[r2SCAN] tetragonal V8Cr [I4/mmm], (100) facet, 17.7 Å thick layer: mean distance to the nearest neighbour = 2.504 Å, distance between the film's outermost nuclei = 16.02 Å, shortest distance between two atoms = 2.406 Å
[PBEsol] Pt6Ni5Al [C2/m], (100) surface, 19.4 Å film: mean distance to the nearest neighbour = 2.585 Å, distance between the film's outermost nuclei = 17.17 Å, shortest distance between two atoms = 2.552 Å
[r2SCAN] tetragonal Ba2Sc2Sb2P [I4/mmm], (100) facet, 4.9 Å thick layer: mean distance to the nearest neighbour = 2.871 Å, distance between the film's outermost nuclei = 4.139 Å, shortest distance between two atoms = 2.569 Å
[PBEsol] CrB, (100)-oriented film, ≈9 Å thick, Cr → Mo substitution at the outermost Cr sites: mean distance to the nearest neighbour = 1.947 Å, height between the outermost atoms = 7.404 Å, distance from a replaced site to the nearest atom of the rest of the film = 2.186 Å
[r2SCAN] tetragonal AgCu4 [I4/mmm], (110) facet, 3.8 Å thick layer: mean distance to the nearest neighbour = 2.454 Å, distance between the film's outermost nuclei = 2.134 Å, shortest distance between two atoms = 2.393 Å
[r2SCAN] La5SiTe4 [I4/m], (001) surface, 12.7 Å film: mean distance to the nearest neighbour = 3.083 Å, distance between the film's outermost nuclei = 10.03 Å, shortest distance between two atoms = 2.917 Å
[r2SCAN] C14 MgIr2, (10-10) facet, 13.4 Å thick layer: mean distance to the nearest neighbour = 2.654 Å, distance between the film's outermost nuclei = 12.02 Å, shortest distance between two atoms = 2.430 Å
[r2SCAN+D3(BJ)] Nb2WMo2S10 [Cm], sheet, 1 layer: mean distance to the nearest neighbour = 2.414 Å, height between the outermost atoms = 3.114 Å, lattice constant a = 3.256 Å, lattice constant b = 28.18 Å
[r2SCAN] Ca3Ag2Zn [P4/mmm], (101) surface, 6.9 Å film: mean distance to the nearest neighbour = 3.020 Å, distance between the film's outermost nuclei = 5.797 Å, shortest distance between two atoms = 2.841 Å
[PBEsol] rhombohedral Fe2Co2Al [R-3m], (0001) facet, 4.1 Å thick layer: mean distance to the nearest neighbour = 2.293 Å, distance between the film's outermost nuclei = 3.016 Å, shortest distance between two atoms = 2.265 Å
[PBEsol] CdBiSb [P3m1], (11-20) surface, 8.5 Å film: mean distance to the nearest neighbour = 2.892 Å, distance between the film's outermost nuclei = 6.976 Å, shortest distance between two atoms = 2.827 Å
[r2SCAN] orthorhombic CoSi [Pnma], (100) facet, 5.3 Å thick layer: mean distance to the nearest neighbour = 2.315 Å, distance between the film's outermost nuclei = 4.590 Å, shortest distance between two atoms = 2.291 Å